Formula	Symmetry	Case	experiment	Theory	Computed E_gap [eV]
NaVWO6	Cm	-	-	DD-r2SCANH with spin-orbit coupling	5.6
La2Rh9Ga6	P6/mmm	-	-	r2SCAN	0.0
Nb4MoB5	Cmcm	-	-	PBE	0.0
MgCd3(CO3)4	R-3	-	-	r2SCAN	3.7
KCrOCl4	I4	-	-	r2SCAN+U	1.4
LiAl11P10Te2	P1	-	-	r2SCAN	2.0
LiYTe2	R-3m	-	-	an optimally tuned hybrid with spin-orbit coupling	1.8
full-Heusler Fe2NbGa	-	-	-	r2SCAN	0.0
Mg2ScCr3S8	R-3m	-	-	HSE06	2.6
barium indium tantalate (Ba2InTaO6)	Fm-3m	-	-	GW (G0W0@r2SCAN)	6.3
KLuMnSe3	Cmcm	-	-	HSE06	3.0
SrCo(AsO4)(OH)	P212121	-	-	r2SCAN+U	3.1
EuCdPb	P63mc	-	-	r2SCAN	0.0
NbPb8Se	P3m1	-	-	r2SCAN	0.0
KCoF4	Cmcm	-	-	r2SCAN+U	2.7
Rb3Bi2Br9	P1	-	Rb3Bi2Br9 (orthorhombic, Pnma): band gap = 2.62 eV	DD-r2SCANH with spin-orbit coupling	4.2
RbCaF3	Pm-3m	-	band gap = 10.9 eV	HSE06	8.8
W3TeSe2S3	Cmc21	-	-	HSE06	1.5
Ba(OH)2·H2O	Pm	-	-	r2SCAN+rVV10	5.0
Sr2CdBr6	R-3m	-	-	HSE06+D3	3.8
potassium hexachlorohafnate (K2HfCl6)	P21/c	-	-	an optimally tuned hybrid with spin-orbit coupling	7.9
TiP2	Pnma	no spin	-	r2SCAN	0.0
Sr2PO3F3	Cc	-	-	an optimally tuned hybrid with spin-orbit coupling	9.4
Na2PtC2	P-3m1	-	-	HSE06	0.9
LaAgTiO4	P4/nmm	-	-	HSE06	3.1
cadmium disulfate (CdS2O7)	P21	-	-	an optimally tuned hybrid with spin-orbit coupling	8.6
KAlTiO4	P63	-	-	HSE06	6.0
CaI2	P-3m1	-	band gap = 6.0 eV	HSE06	4.5
Hg2ZnF6	R-3	-	-	HSE06	3.7
BaMgZnP2	P3m1	-	-	HSE06	1.6
Cu3MoO6	P-1	-	-	r2SCAN	0.6
NiMnCr2O6	R3	-	-	r2SCAN	1.3